BiZr (space group #198) was studied in DFT-HSE06, where its density of states N(E) averaged over approximately E_F ± 0.2 eV equals 0.394 states/eV per atom, its Hill-averaged shear modulus G_H equals 57.69 GPa, its Young's modulus (Voigt–Reuss–Hill average) equals 145.5 GPa, its elastic stiffness coefficient c11 equals 200.5 GPa, its elastic stiffness coefficient c12 equals 52.25 GPa and its elastic stiffness coefficient c44 equals 48.75 GPa.
Within r2SCAN+SOC, Cu5PbZn4 (space group #123) is found to have a density of states N(E) averaged over approximately E_F ± 0.2 eV of 0.266 states/eV per atom.